Simulation summary

MN15-L predicts that orthorhombic PdRb$_2$O$_2$ (Immm) has a conduction-band effective mass of 1.86 m_0.
DFT (r2SCAN) predicts that hexagonal PdMgO$_3$ (P6$_3$22) (remark: doubtful) has a conduction-band effective mass of 1.50 m_0.
DFT (PBEsol) predicts that trigonal Ti$_2$Si$_3$C$_5$ (P3m1) (remark: doubtful) has a conduction-band effective mass of 0.89 m_0.
hybrid DFT (HSE06) gives trigonal BiCdLiF$_6$ (P3) a conduction-band effective mass of 0.91 m_0.
BEEF-vdW predicts that monoclinic HgAu$_2$SiSSe$_3$ (Cm) (remark: doubtful) has a conduction-band effective mass of 0.37 m_0.
hybrid DFT (HSE06) gives tetragonal lithium indium diselenide (P$\bar{4}$m2) a conduction-band effective mass of 0.19 m_0.
DFT (r2SCAN) predicts that tetragonal BeK$_2$O$_2$ (I4/mmm) has a conduction-band effective mass of 0.51 m_0.
HSE06+D3(BJ) gives triclinic ordered P$_2$Se$_{0.25}$S$_{0.75}$ (P1) a conduction-band effective mass of 0.29 m_0.
rSCAN gives hexagonal GaRbGe (P6$_3$/mmc) a conduction-band effective mass of 0.26 m_0.
vdW-DF-C09 gives monoclinic SnRbCsBrCl$_3$I$_2$ (C2) a conduction-band effective mass of 0.42 m_0.
DFT-LDA predicts that orthorhombic ZnCu$_2$SiS$_2$Se$_2$ (Fmm2) has a conduction-band effective mass of 0.14 m_0.
DFT (r2SCAN) predicts that Sr3SnSe4 (Pm-3m) has a conduction-band effective mass of 0.13 m_0.
DFT-LDA gives orthorhombic Al$_2$Ga$_2$As$_3$Sb (Fmm2) a conduction-band effective mass of 0.13 m_0.
PBEsol+SOC gives RbH2SI (Pmma) a conduction-band effective mass of 0.39 m_0.
DFT (r2SCAN) gives rhombohedral AlScY$_2$O$_6$ (R$\bar{3}$) (remark: doubtful: two programs disagree under PBEsol) a conduction-band effective mass of 1.00 m_0.
SCAN+rVV10 gives rhombohedral Al$_2$GaBAs$_4$ (R3m) a conduction-band effective mass of 0.11 m_0.
N12 predicts that monoclinic Pb$_2$SnO$_6$ (C2/m) (remark: doubtful: the gap is so narrow that the bands may be inverted) has a conduction-band effective mass of 0.20 m_0.
DFT (r2SCAN) predicts that MgGeO3 (R32) has a conduction-band effective mass of 0.33 m_0.
DFT (r2SCAN) gives KNaCa2F2Br4 (Amm2) a conduction-band effective mass of 0.40 m_0.
DFT (PBEsol) gives Ba2Hf3S8 (C2/m) (remark: doubtful) a conduction-band effective mass of 0.66 m_0.
DFT (PBEsol) predicts that tetragonal In$_3$Os (P4$_2$/mnm) has a conduction-band effective mass of 0.54 m_0.
PBEsol+D3(BJ) predicts that rhombohedral Ga$_4$InP$_2$As$_3$ (R3m) has a conduction-band effective mass of 0.04 m_0.
DFT (r2SCAN) predicts that SnHf4O9 (C2) has a conduction-band effective mass of 1.70 m_0.
DFT (PBEsol) gives rhombohedral AlRhF$_6$ (R$\bar{3}$) a conduction-band effective mass of 4.45 m_0.
DFT (r2SCAN) gives trigonal Y$_2$InSc$_3$N$_6$ (P3m1) a conduction-band effective mass of 0.37 m_0.
DFT (PBEsol) predicts that trigonal CdLiKO$_2$ (P3m1) has a conduction-band effective mass of 0.29 m_0.
DFT (PBEsol) gives rhombohedral SnSc$_2$CaO$_6$ (R3) a conduction-band effective mass of 0.57 m_0.
DFT (r2SCAN) predicts that trigonal Sr$_3$S$_2$Se (P$\bar{3}$m1) has a conduction-band effective mass of 0.41 m_0.
r2SCAN+SOC gives tetragonal Na$_2$CsSbS$_4$ (I$\bar{4}$2m) a conduction-band effective mass of 1.02 m_0.
revTPSS gives monoclinic Mg$_5$Se$_2$STe$_2$ (Cm) a conduction-band effective mass of 0.21 m_0.
DFT (PBEsol) predicts that orthorhombic PtSnSe$_4$ (Imma) (remark: doubtful: the gap is so narrow that the bands may be inverted) has a conduction-band effective mass of 0.34 m_0.
AK13 gives rhombohedral InAuS$_2$ (R$\bar{3}$m) a conduction-band effective mass of 0.27 m_0.